Al3 Ga2 Hg3 Pd1 (P-62m, #189), in the unit cell of Mg3PdGa2Al3; DFT-r2SCAN; electronic density of states near the Fermi level (within about 0.2 eV): 0.342 states/eV per atom; elastic constant C11: 113.8 GPa; elastic constant C12: 115.9 GPa; elastic constant C13: 93.41 GPa; elastic constant C33: 117.5 GPa; elastic constant C44: -4.65 GPa
Ir1 La2 Os1 Si4 (Amm2, #38); DFT-HSE06; electronic density of states near the Fermi level (within about 0.2 eV): 0.291 states/eV per atom
Hf2 Se4 Te2 Zr1 (Cm, #8), at a pressure of 2 GPa; BEEF-vdW; electronic density of states near the Fermi level (within about 0.2 eV): 0.157 states/eV per atom
Pd2NiSn (P4/mmm); optB86b-vdW; electronic density of states near the Fermi level (within about 0.2 eV): 0.461 states/eV per atom; mean Fermi speed: 1.714 10⁵ m/s
VNi2Ge (P21/m); DFT-PBEsol; electronic density of states near the Fermi level (within about 0.2 eV): 0.796 states/eV per atom
C1 La2 Pb2 Ru2 (C2/m, #12), at a pressure of 2 GPa; AM05; electronic density of states near the Fermi level (within about 0.2 eV): 0.586 states/eV per atom
CsCl-type InTe, at a pressure of 3 GPa; mBEEF; electronic density of states near the Fermi level (within about 0.2 eV): 0.596 states/eV per atom; mean Fermi speed: 8.225 10⁵ m/s
Ag1 Al4 Co2 Ir1 (R-3m, #166), in the unit cell of IrCo2NiAl4; DFT-PBEsol; electronic density of states near the Fermi level (within about 0.2 eV): 0.610 states/eV per atom